formula	space group	case	method	remark	result
Cs2KRbAs6	Fmm2	-	GGA-PBEsol	-	highest Gamma-point phonon wavenumber of the calculated cell 283.5 1/cm
Cs₄Ag₂PBi	Amm2	neutral Csᵢ, 32-atom supercell, elemental reference states	r2SCAN+D3(BJ)+SOC	doubtful: it includes the strain energy of another functional's geometry	formation energy 1.67 eV
MnPt₂Sn₄	R3̄m	(101̄1) surface plane, 11.1-Å-thick slab	HSE06	-	net magnetization 0.61 μ_B/atom
Ti5NiSb3	P63/mcm	Mg substituting for Ti (8-fold site), 1 in 20	GGA-PBEsol	-	ΔE_sub 1.30 eV